1. reaction Rh(hfac)(CO)2* → Rh(CO)2* + hfac* on Rh(211) precovered with 5.6 Al per nm², 1.78 nm² cell, hfac: hexafluoroacetylacetonate: rev-vdW-DF2 (remark: this method missed its lab check on clean surfaces' barriers; DFT didn't follow the whole path) E_a,app (from the gas-phase reactant) -3.46 eV
2. reaction Ru(dmbd)(CO)2* → Ru(dmbd)(CO)* + CO* on Al/Ru-terminated RuAl(110), dmbd: 2,3-dimethylbutadiene: RPBE//rev-vdW-DF2 activation barrier relative to the adsorbed reactant 0.18 eV
3. α-cristobalite SiO2(101) with 4.9 single silanols per nm², reaction O-Nb(OEt)4* + H2O → O-Nb(OH)(OEt)3* + EtOH (co-reactant's ligand exchange; following O-H* + Nb(OEt)5 → O-Nb(OEt)4* + EtOH; the grafted Nb is bonded to one O and one OH of the surface), 1.63 nm² cell: r²SCAN+rVV10 TS bond length of the new Nb-O bond 2.29 angstrom, H-O distance at the transition state (a bond that the reaction forms, shorter of two) 1.19 Å, H-O distance at the transition state (a bond that the reaction forms, longer of two) 1.44 Å, transition-state O-H bond length, shorter of the two bonds broken 1.05 angstrom, transition-state O-H bond length, longer of the two bonds broken 1.22 angstrom, saddle-point distance R(Nb···O) of the bond broken in the reaction 2.19 angstrom
4. zinc-blende GaP (F-43m), Ga on P's site, net spin 1 μB at charge -1 and 0 μB at charge -2: r2SCAN (remark: such values missed their lab check) Franck–Condon relaxation energy in charge state -1 after a vertical transition from charge state -2 0.21 eV, Huang-Rhys parameter for charge state -1, from the relaxed geometry of charge state -2 10, effective mode energy in charge state -1, one-dimensional -1/-2 configuration coordinate 19 meV, Franck–Condon relaxation energy in charge state -2 after a vertical transition from charge state -1 0.25 eV, Huang-Rhys parameter for charge state -2, from the relaxed geometry of charge state -1 11, effective mode energy in charge state -2, one-dimensional -1/-2 configuration coordinate 22 meV